At the r2SCAN+rVV10 level, a Zr atom (in C6H17N2OZr; bonded to 2 N and O, and to 2 O of the surface) of the adsorbed product of the step O-Zr(NEtMe)3* + H2O → O-Zr(NEtMe)2(OH)* + HNEtMe (earlier: Zr(NEtMe)4 binds at O-H and loses NEtMe as HNEtMe) on hydroxylated hexagonal La$_2$O$_3$(0001) (10.0 OH/nm²) (adsorbate coverage of 0.83 per nm²) (remark: one of several forms of this termination; the surface is metastable, as it has a lower form; the product may have lower forms) shows a shortest Zr–N bond length of 2.11 Å, a longest Zr-N bond distance of 2.15 Å, a Zr–O bond length of 2.12 Å, a shortest adsorbate–surface Zr–O distance of 1.91 Å, a Zr-O bond length to surface (max) of 2.19 Å and a height above the topmost non-hydrogen atom of the adsorbate-free surface of 1.3 Å.